At the PBE level, B1 NbC shows a single-crystal elastic constant C44 of 170.8 GPa, a Hill-averaged Poisson ratio of 0.222, a longitudinal sound speed in the polycrystalline material of 8.650 km s⁻¹, a transverse sound velocity vt of the polycrystalline aggregate of 5.170 km s⁻¹ and a θD^el of 761.1 K. In experiments on it, the C44 is 150 GPa (rock salt, single crystal), the Poisson's ratio is 0.22 (298 K) and the Debye temperature is 761 K (NaCl type, calorimetric).